Task: estimate the r²SCAN on HSE06 geometries result for the complex formed by an indium vacancy defect and a tin-on-indium substitution (VIn–SnIn) in bixbyite indium sesquioxide (space group No. 206) (charge -1, spin 1/2, on the In site with 6 O at a mean 2.18 Å and the In site with 6 O at a mean 2.19 Å, about C1 symmetry, nucleus: In with 6 O at 2.16 to 2.20 Å, 2.2 Å from the atom with the most spin) (remark: this charge is never the stable one).
Answer: ¹¹⁵In nuclear quadrupole coupling constant 159 MHz and integrated spin magnetization in the atom's Voronoi volume -0.006 electrons

Task: estimate the DD-PBE0 on HSE06 geometries result for a vacancy of Zn next to a vacancy of Zn in InGaZnO4 (space group P2/m) (Ga and Zn ordered in rows, charge -1, spin 1/2, about C1 symmetry, nucleus: In with 6 O at 2.08 to 2.27 Å, 2.27 Å from the atom with the most spin).
Answer: ¹¹⁵In nuclear quadrupole coupling constant -209 MHz and integrated spin magnetization in the atom's Voronoi volume 0.001 electrons